Simulation summary

| Formula | Space group | Theory | Density of states within about 0.2 eV of the Fermi level [states/eV per atom] | Spin polarisation near the Fermi level [%] | Largest spin moment on one atom [μB] |
|---|---|---|---|---|---|
| Fe$_{2}$PtPd$_{3}$Ir$_{2}$ | Pmmm | GGA-PBEsol | 1.090 | -13.84 | 3.087 |